First-principles data

rev-vdW-DF2//r²SCAN+rVV10 gives the reaction O-H* + Ru(EtCp)2 → O-Ru(EtCp)* + EtCpH (Ru(EtCp)2 = bis(ethylcyclopentadienyl)ruthenium) at a full inhibitor layer of (diethylamino)trimethylsilane (bound by SiMe3(NEt2) + H* → SiC3H9* + C4H11N; 2.8 per nm²), less one molecule per cell, on amorphous SiO2 with 4.1 OH/nm² (1.45 nm² cell) (remark: not checked against measurements; one patch of a glass that a learned potential made; the slab has a lower form) a transition-state energy relative to the separated reactants of 1.63 eV, an activation barrier from the adsorbed state of 2.38 eV, a reaction energy from the separated reactants to the adsorbed products of 0.87 eV and an energy of the separated products relative to the separated reactants of 1.96 eV.

r²SCAN gives Ru migration by the interstitial mechanism in TaN (space group P-6m2) a Bader charge on Ru in the most stable configuration of -0.63 e, a local magnetic moment on Ru in the most stable configuration of 0.0 Bohr magnetons, a defect-induced volume change upon relaxation, lowest-energy state of 23.3 Å3, a shortest Ru–N interatomic distance in the most stable configuration of 1.92 Å and a shortest Ru–Ta interatomic distance in the most stable configuration of 2.30 Å.

r²SCAN with semicore states gives a Zn atom (bonded to 4 O at 1.93 to 2.01 Å) in amorphous InGaZnO4 of low density (4.75 g/cm³) (defect-free, quenched sample 4) (remark: such values missed their lab check; a learned potential made the glass) a nuclear quadrupole coupling constant C_Q of ⁶⁷Zn of 12.8 MHz.

RPBE gives a Mg-on-Al substitution (Mg_Al) in niobium trialuminide (space group I4/mmm, no. 139) (the 4d Al site, D022 structure) (remark: not checked against measurements) an E_f − E_f,min for Mg sites, Al-rich limit bounded by zero native defect formation energy of 1.12 eV, an E_f − E_f,min for Mg sites, Nb-rich limit bounded by zero native defect formation energy of 0.16 eV and a defect formation energy relative to the lowest-energy Mg site, with chemical potentials halfway between their extremes of 0.16 eV.

HSE06 on r²SCAN+rVV10 geometries predicts that rock salt-type GaN:Sc (41.7% of cations) (stress-free, one quasi-random Ga28Sc20N48 cell) (remark: the same calculation in r2SCAN+rVV10 missed its lab check) has an energy referenced to the wurtzite polymorph of 318.8 meV per formula unit.

RPBE//rev-vdW-DF2 gives AlH(CH2CHCH2)(ads) on IrAl(110) with Al/Ir termination (remark: the same calculation in rev-vdW-DF2 missed its lab check) a formation energy (reference species: Al(s), CH4(g), H2(g)) of 2.07 eV.

PBE0-D3(BJ)//ωB97X-D3(BJ) predicts that the product complex of the gas-phase ligand exchange Ni(CH2CHCH2)2 + Si2H6 → NiH(CH2CHCH2) + CH2CHCH2SiH2SiH3 (singlet) (remark: not checked against measurements) has a H − H(separated reactants) at 298 K of -21.9 kJ/mol.

r²SCAN+rVV10 predicts that the reaction [CH2O]* + HfCl4 → Cl* + [CH2O]HfCl3* at a full inhibitor layer of trimethoxy(propyl)silane (bound by Si(nPr)(OMe)3 → SiC5H13O2* + CH2O* + ½ H2; 2.0 per nm²) on bare Mo(110) slab (1.54 nm² cell) (remark: not checked against measurements) has a transition-state energy relative to the separated reactants of 0.30 eV, an activation barrier from the adsorbed state of 0.79 eV and a reaction energy from the separated reactants to the adsorbed products of -0.86 eV.

r²SCAN gives polar orthorhombic (Pca21) ZrO2 with Ti on 12.5% of the cation sites (stress-free, one quasi-random Zr28Ti4O64 cell, single domain, axis 1 the long one and 3 along the polarization as counted from fluorite) (remark: not checked against measurements) a d33,f (clamped film, along c) of -7.67 pm/V.

HSE gives boron-doped HfO2 in the polar Pca2_1 phase, B on 6.25% of cation sites with compensating V_O on 1.56% of O sites (stress-free, one quasi-random Hf30B2O63 cell) (remark: not checked against measurements) a one third of the trace of the optical dielectric tensor of 4.27.

r²SCAN+rVV10//rev-vdW-DF2 gives the elementary step cyclo[CH2CH2CH2CHCH]* → cyclo[CH2CH2CHCHCH]* + H* on the Ru(10-11) surface (remark: not checked against measurements) a reaction energy for separately adsorbed reactants and products of -0.59 eV.

ωB97M-V//PBE0-D3(BJ) gives the gas-phase reaction InMe → In + Me (remark: not checked against measurements; spin-orbit coupling is treated only roughly) a bond-breaking enthalpy at 298 K of 217.8 kJ/mol, a Gibbs free energy of reaction at 298 K and 1 bar of 185 kJ/mol, a Gibbs free energy of reaction at 500 K and 1 bar of 163 kJ/mol and a Gibbs free energy of reaction at 700 K and 1 bar of 140 kJ/mol.

RPBE at r²SCAN's lattice predicts that the Cl-C pair (Cl_C–C_Si) in 4H-carborundum (4H polytype, charge +3, Cs symmetry, local vibrational mode: the highest of 4) (remark: may lie within the host's longitudinal optical band) has a harmonic frequency ω of 1011 cm^-1.

r²SCAN+rVV10 predicts that the etch step (*N)2(*NH)ZrF + H2O(g) → (*N)2ZrF(OH)···*NH2 (H2O adding across the Zr-N back bond (to *NH); Zr in place of the reacting Si atom; the site also has a dative bond to *NH) on β-Si3N4(0001) with 6.0 NH2 and 6.0 NH per nm² (1.50 nm² cell) (remark: this method missed its lab check on barriers) has an activation energy from the adsorbed state of 0.44 eV, a transition-state energy relative to the separated reactants of -0.37 eV and a reverse activation energy of 0.77 eV.

RPBE//rev-vdW-DF2 gives an adlayer of dmap on Ni/Si-terminated NiSi(111) (1.54 nm² cell, dmap: 1-dimethylamino-2-propoxide) (remark: not checked against measurements; lies above a mixture of thinner and denser layers in rev-vdW-DF2) an average formation energy ΔE_form per adsorbed species at 3.2 adsorbates/nm², with gaseous CH4, H2O, NH3 and H2 as references of 5.66 eV.

PBE0-D3(BJ) gives the gas-phase reaction OsCp2 + HF → OsCpF + CpH an imaginary frequency of the transition state (absolute value) of 991 cm^-1, a r‡(F···H), breaking of 1.157 Å, a r‡(Os···C), breaking of 2.920 Å, a C-H distance of the forming bond at the TS of 1.384 Å and an Os-F distance of the forming bond at the TS of 2.123 Å.